Simulation summary

LiAgI2 (I-42d)
functional: r²SCAN+rVV10
ΔH_f: -0.80 eV atom⁻¹

Hf2Zr2N3 (C2/m)
functional: DFT-r2SCAN
ΔH_f: -1.70 eV atom⁻¹